DFT results

Compound  Space group  System  Theory  Remark  Result
hafnium tantalum niobium nitride (HfTa2NbN4)  P3m1  -  HSE06  -  calculated band gap 0.0 eV
Fe-Co-Ni compound Fe10CoNi  P-1  -  r²SCAN  -  bulk modulus 192 GPa
dicalcium manganate (Ca2MnO4)  Pbam  (010) face, slab thickness = 9.2 Å  PBEsol  -  ionization potential 4.0 eV
Ba2In2O5  C2/m  -  optB86b-vdW  doubtful: it includes the strain energy of another functional's geometry  formation energy -2.2 eV per atom